AlGa$_2$SbAs$_2$ (Cm) by optB88-vdW (remark: doubtful: the gap is so narrow that the bands may be inverted) => hole effective mass m$_h$* harmonically averaged over directions 0.075 m0
GaInPAs (Cm), (010) surface, t$_{film}$ = 6.1 Å by DFT (PBE) => ionization energy 5.05 eV
Al6P3SbAs2 (Pm) by GFN1-xTB (tight binding) => maximum zone-centre phonon frequency ω$_{max}$ of the modelled cell 418.3 cm⁻¹
SnHfS$_2$Se$_2$ (P2/m) by PET-OMat-S+D3(BJ) (machine-learned potential) => mean atomic volume 23.7 Å³ per atom
SnSiGe (Cm) by PET-OMAD-S (machine-learned potential) => enthalpy of formation 0.07 eV/atom
Zr$_2$Hf$_3$N$_5$ (Immm), neutral Zr on the Hf site (ZrHf) (site 2 of 2), 30-atom supercell by DFT (PBEsol) => average nearest-neighbor outward relaxation at the defect site 0.037 Å, max. displacement of host atoms 0.037 Å
CoTa2O6 (P42/mnm), (001) surface, 18.0 Å film by r2SCAN meta-GGA => ionization energy 5.96 eV
wurtzite AlN (P6$_3$mc), (11$\bar{2}$0) surface, t$_{film}$ = 7.8 Å by DFT (PBE) => average nearest-neighbor distance ⟨d$_{NN}$⟩ 1.848 Å, slab thickness between the outermost nuclei 6.240 Å, smallest interatomic separation 1.796 Å
AlCo (R$\bar{3}$m), (10$\bar{1}$0) surface, t$_{film}$ = 5.4 Å by DFT (PBE) => electronic density of states near the Fermi level (within about 0.2 eV) 0.872 states/eV per atom, spin polarization near E$_F$ -29.35 %, maximum spin magnetic moment on a single atom 1.365 Bohr magnetons
ZnMgO$_2$ (P3m1), N-on-O substitution (NO) (next to 3 Mg and 1 Zn), +0.8% equibiaxial strain parallel to (0001), N doping level 16.7% by DFT (PBE) => total magnetic moment per cell 1 Bohr magnetons
InNi$_2$La$_2$ (P4/mbm), (100) surface, t$_{film}$ = 11.3 Å by vdW-DF => electronic density of states near the Fermi level (within about 0.2 eV) 0.801 states/eV per atom
rutile VO2 (P42/mnm), (100) surface, 11.4 Å film by PBE+U (remark: doubtful) => calculated E$_g$ 0.00 eV [measured: bulk VO2 (monoclinic M1, P21/c): band gap 0.7 eV (approximate, insulating phase below 68 C)]
AlGaInN$_3$ (P3m1), C-on-N substitution (CN) (next to 1 Ga and 3 In), sublattice concentration 1/18 by r2SCAN meta-GGA (remark: doubtful: the moment doesn't fit the electron count, so bands are partly filled on this k-mesh) => total magnetic moment per cell 0.750 Bohr magnetons, maximum spin magnetic moment on a single atom 0.218 Bohr magnetons
2H-NbSe$_2$, neutral Se self-interstitial (Se$_\text{i}$), 24-atom supercell by r2SCAN+D3(BJ) => electronic density of states near the Fermi level (within about 0.4 eV) 0.459 states/eV per atom
W (Im-3m), (111) surface, 4.6 Å film by revPBE (remark: doubtful: it includes the strain energy of another functional's geometry) => surface energy per unit area 3.40 J m-2 [measured: W (Im-3m): mean surface energy 2.8 J/m² (crystal-vapor)]
K$_2$ClBr (R$\bar{3}$m), (11$\bar{2}$0) surface, t$_{film}$ = 9.2 Å by HSE06 hybrid DFT => ionization energy 6.54 eV